Compound & Case & Functional & Remark & Quadrupole coupling C_Q of ²H [MHz] & Field-gradient asymmetry η \\
\hline
amorphous-phase InGaZnO$_{4}$ & H atom (neighbours Ga at 1.75 Å (which has 4 O), In at 2.00 Å (4 O); nearest O at 2.41 and 2.52 Å) at interstitial H (charge -1; as H on metal; nearest metals Ga at 1.8 Å, In at 2.0 Å, Zn at 2.3 Å, Ga at 2.9 Å and In at 3.2 Å) & HSE06 on r²SCAN geometries & such values missed their lab check, which had only other elements; a learned potential made the glass; usually not the lowest form at this charge; includes a lasting rearrangement of the glass & 0.054 & 0.14 \\